Simulation summary

- Tl2Se3Cl2 in P2: r2SCAN+rVV10 density ρ 6.03 g/cc, cohesive energy of the solid 2.86 eV per atom
- Ni$_{3}$Ti$_{2}$KSb$_{3}$ in P3m1, trigonal: r2SCAN net magnetic moment μ 0.00 Bohr magnetons per atom
- Ru$_{2}$ThSi$_{2}$ in I4/mmm, tetragonal: r2SCAN, from the optical spectrum plasma frequency of the Drude term 4.48 eV
- ScI$_{3}$Cl$_{2}$ in C2/c, monoclinic: r2SCAN+rVV10 minimum optical vibrational frequency 25 cm-1, highest zone-centre phonon wavenumber with the longitudinal-optical (LO) correction 356 cm-1
- LiN in P4/mbm, tetragonal: PBEsol, harmonic lowest Γ-point optical phonon frequency (PBEsol, negative if imaginary) 109 cm-1, PBEsol wavenumber of the highest mode at q = 0 with no LO-TO correction 1550 cm-1, PBEsol-calculated frequency of the lowest-lying cell-doubling phonon (negative for an unstable mode) 45 cm-1, largest imaginary phonon frequency from PBEsol (shown as negative, 0 if none) 0 cm-1, upper edge of the PBEsol phonon spectrum 1550 cm-1, average phonon frequency (PBEsol) 453 cm-1
- Hf2InN in P63/mmc: r2SCAN+rVV10, from the Fermi surface directionally averaged Drude plasma energy 4.08 eV
- Ru$_{2}$ThP$_{2}$ in P$\bar{3}$m1, trigonal: PBEsol fully quasi-harmonic average linear thermal expansivity at 300 K using the PBEsol functional 5.8 ppm/°C, PBEsol thermal expansion mode cancellation ratio −α$_{neg}$/α$_{pos}$ at 300 K 0.0 %
- Cs2LiGaAs2 in Pmm2: r2SCAN net magnetic moment μ 0.00 Bohr magnetons per atom